crystal & system & functional & remark & quadrupole coupling C_Q of ¹⁷O [MHz] \\
\hline
amorphous InGaZnO4 & O atom (bonded to 2 In, 1 Ga and 1 Zn; 3.77 Å from the defect) at an O vacancy holding one H (charge +1; as H on metal; the missing O was bonded to 1 In, 1 Ga and 1 Zn; nearest metals In at 1.9 Å, Ga at 2.3 Å, Zn at 2.4 Å, In at 2.8 Å and In at 3.4 Å) & HSE06 on r²SCAN geometries & such values missed their lab check; a learned potential made the glass & -2.04 \\